Simulation summary

crystal	system	theory	remark	result
amorphous In-Zn oxide (In:Zn = 1:5)	O atom (neighbours Zn at 1.93 Å (which has 4 O), Zn at 1.94 Å (4 O), Zn at 2.01 Å (5 O), Zn at 2.18 Å (5 O)), defect-free, quenched sample 2, 1 eV broadening, energy scale calibrated to ZnO's measured peak	r2SCAN with half a core hole	not checked against measurements; a learned potential made the glass	peak cross-section of the O K-edge absorption (1st of 4 peaks) 1.27 Mb; peak cross-section of the O K-edge absorption (2nd of 4 peaks) 0.82 Mb; peak cross-section of the O K-edge absorption (3rd of 4 peaks) 0.54 Mb; peak cross-section of the O K-edge absorption (4th of 4 peaks) 0.46 Mb
a-In-Ga-O (cation ratio In:Ga = 1:1)	O atom (neighbours Ga at 2.00 Å (which has 5 O), In at 2.09 Å (5 O), In at 2.13 Å (6 O)), quenched sample no. 7, free of defects, convolved with a 1 eV broadening function, energies calibrated on the observed peak of ZnO	r2SCAN with a full core hole	not checked against measurements; a learned potential made the glass	peak cross-section of the O K-edge absorption (1st of 2 peaks) 1.01 Mb; peak cross-section of the O K-edge absorption (2nd of 2 peaks) 0.75 Mb
a-Ga-Zn-O (cation ratio Ga:Zn = 5:1)	O atom (neighbours Ga at 1.85 Å (which has 4 O), Ga at 1.90 Å (4 O), Ga at 1.94 Å (3 O); 2.88 Å from the defect) at an O vacancy (charge 0; the missing O was bonded to 2 Ga and 1 Zn; nearest metals Ga at 1.6 Å, Ga at 1.7 Å, Zn at 2.6 Å, Ga at 3.0 Å and Ga at 3.3 Å), convolved with a 1 eV broadening function, energies calibrated on the observed peak of ZnO	r2SCAN with half a core hole	not checked against measurements; a learned potential made the glass	peak cross-section of the O K-edge absorption (the only peak) 1.75 Mb
a-In-Zn-O (cation ratio In:Zn = 1:3)	O atom (neighbours Zn at 1.89 Å (which has 3 O), Zn at 1.95 Å (4 O), Zn at 1.97 Å (5 O), In at 2.14 Å (5 O); 2.17 Å from the defect) at an O vacancy (charge 0; the missing O was bonded to 1 In and 3 Zn; nearest metals In at 1.7 Å, Zn at 1.8 Å, Zn at 2.1 Å, Zn at 2.5 Å and In at 3.3 Å), convolved with a 1 eV broadening function, energies calibrated on the observed peak of ZnO	r2SCAN with half a core hole	not checked against measurements; a learned potential made the glass; it may ionize in a larger cell	peak cross-section of the O K-edge absorption (1st of 3 peaks) 0.93 Mb; peak cross-section of the O K-edge absorption (2nd of 3 peaks) 0.76 Mb; peak cross-section of the O K-edge absorption (3rd of 3 peaks) 0.84 Mb